First-principles data

## Ru2Al3 (I4/mmm), dissolved K, rich limits set by the pure elements or spontaneous vacancies, ignoring other compounds
PBEsol on r2SCAN geometries results
remark: the same calculation in r2SCAN missed its lab check; may not be converged with the cell's size; this route is in doubt
equilibrium activation energy for diffusion by the Ru vacancy mechanism, relative to its most stable site (Ru-rich limit): 5.76 eV
equilibrium Ea for Ru-vacancy-assisted diffusion from the ground-state site, Al-rich: 3.02 eV

## intermetallic RuAl (Pm-3m), In solute, rich limits from the elemental reference phases or the onset of spontaneous vacancy formation, neglecting secondary compound phases
optB86b-vdW on r2SCAN geometries results
remark: the same calculation in r2SCAN missed its lab check; this route is in doubt
equilibrium activation energy for diffusion by the Ru vacancy mechanism, relative to its most stable site (Ru-rich limit): 4.19 eV
equilibrium Ea for Al-vacancy-assisted diffusion from the ground-state site, Ru-rich: 5.27 eV
equilibrium Ea for Ru-vacancy-assisted diffusion from the ground-state site, Al-rich: 2.57 eV
equilibrium activation energy for diffusion by the Al vacancy mechanism, relative to its most stable site (Al-rich limit): 8.68 eV

## intermetallic RuTi (Pm-3m), Y solute, rich limits from the elemental reference phases or the onset of spontaneous vacancy formation, neglecting secondary compound phases
RPBE on r2SCAN geometries results
remark: the same calculation in r2SCAN missed its lab check; may not be converged with the cell's size; this route is in doubt
equilibrium activation energy for diffusion by the Ru vacancy mechanism, relative to its most stable site (Ru-rich limit): 9.52 eV
equilibrium Ea for Ru-vacancy-assisted diffusion from the ground-state site, Ti-rich: 5.08 eV

## ruthenium silicide (RuSi) (Pm-3m), Pd solute, rich limits from the elemental reference phases or the onset of spontaneous vacancy formation, neglecting secondary compound phases
optB86b-vdW on r2SCAN geometries results
remark: the same calculation in r2SCAN missed its lab check; may not be converged with the cell's size; this route is in doubt
equilibrium activation energy for diffusion by the Ru vacancy mechanism, relative to its most stable site (Ru-rich limit): 4.65 eV
equilibrium Ea for Si-vacancy-assisted diffusion from the ground-state site, Ru-rich: 3.17 eV
equilibrium Ea for Ru-vacancy-assisted diffusion from the ground-state site, Si-rich: 4.05 eV
equilibrium activation energy for diffusion by the Si vacancy mechanism, relative to its most stable site (Si-rich limit): 4.98 eV